At the r2SCAN+D3(BJ) level, Bi3Se4 (R-3m) shows an electronic density of states near the Fermi level (within about 0.4 eV) of 0.357 states/eV per atom.

According to optPBE-vdW, NbRu2Li (Fm-3m) has an electronic density of states near the Fermi level (within about 0.4 eV) of 0.794 states/eV per atom.

According to HSE12s, tetragonal La2Rh3AuGa4 (P-4m2, tetragonal) has an electronic density of states near the Fermi level (within about 0.4 eV) of 0.620 states/eV per atom.

At the r2SCAN+rVV10 level, a neutral Ni-on-Zn antisite (Ni_{Zn}) (next to 10 Zn) in triclinic YNiZn11 (P-1, triclinic) (supercell size: 26 atoms) shows an electronic density of states near the Fermi level (within about 0.4 eV) of 0.390 states/eV per atom.

According to OFR2, cubic MnRhCoGa (F-43m, cubic) has an electronic density of states near the Fermi level (within about 0.4 eV) of 0.569 states/eV per atom, a DOS spin polarization near E_F of 59.48 % and a max. atomic spin moment m_s of 3.108 μ_B.

According to LDA, As substituting for Ge (5-fold site) in URh2Ge2 (Cmme) (1 in 12) (remark: not the ground state) has an electronic density of states near the Fermi level (within about 0.4 eV) of 1.748 states/eV per atom, a DOS spin polarization near E_F of 60.89 %, a net magnetic moment of the simulation cell (spin only) of 9.662 μ_B and a max. atomic spin moment m_s of 1.658 μ_B.

According to GFN1-xTB (tight binding), a neutral vacancy on the S sublattice (V_{S}) (site 3 of 4) in hexagonal TaNb2WS8 (P-6m2, hexagonal) (supercell size: 48 atoms) has an electronic density of states near the Fermi level (within about 0.4 eV) of 0.662 states/eV per atom.

According to LAK, Pd2Ni3GeSi3 (Amm2) has an electronic density of states near the Fermi level (within about 0.4 eV) of 0.351 states/eV per atom.

At the r2SCAN level, tetragonal MoNi14Ge (P4/mmm, tetragonal) shows an electronic density of states near the Fermi level (within about 0.4 eV) of 1.011 states/eV per atom and a max. atomic spin moment m_s of 0.900 μ_B.

According to vdW-DF-C09, orthorhombic ordered Mg0.5Zn0.5LaSn (Immm, orthorhombic) has an electronic density of states near the Fermi level (within about 0.4 eV) of 0.522 states/eV per atom and a mixing energy relative to MgLaSn and ZnLaSn in the I4/mmm structure of 0.388 meV per atom.

At the PBEsol level, monoclinic YMgZn11 (C2/m, monoclinic) (middle impurity pair) shows an electronic density of states near the Fermi level (within about 0.4 eV) of 0.240 states/eV per atom and a defect–defect interaction energy (negative if attractive) of -0.040 eV.

At the HSE12 level, monoclinic CrMo2C2 (C2/m, monoclinic) shows an electronic density of states near the Fermi level (within about 0.4 eV) of 0.315 states/eV per atom, a DOS spin polarization near E_F of -19.81 % and a max. atomic spin moment m_s of 2.474 μ_B.

At the LDA level, tetragonal Ca2Au4AgAl3 (P-4m2, tetragonal) shows an electronic density of states near the Fermi level (within about 0.4 eV) of 0.426 states/eV per atom.

At the HSE06 level, a neutral Ge-on-Ca antisite (Ge_{Ca}) in tetragonal CaGeN (P4/nmm, tetragonal) (supercell size: 24 atoms) shows an electronic density of states near the Fermi level (within about 0.4 eV) of 0.134 states/eV per atom.

At the r2SCAN level, Hf on a lattice site (Hf_{Ti}) (site 1 of 2) in monoclinic titanium (C2/m, monoclinic) (1/36 substitution) shows an electronic density of states near the Fermi level (within about 0.4 eV) of 1.265 states/eV per atom.

According to r2SCAN, substitutional Fe on the Co site (Fe_{Co}) (site 2 of 4) in hexagonal Ru5Co7 (P-6m2, hexagonal) (14.3% Fe doping) has an electronic density of states near the Fermi level (within about 0.4 eV) of 0.966 states/eV per atom, a DOS spin polarization near E_F of -26.55 %, a net magnetic moment of the simulation cell (spin only) of 13.28 μ_B and a max. atomic spin moment m_s of 3.008 μ_B.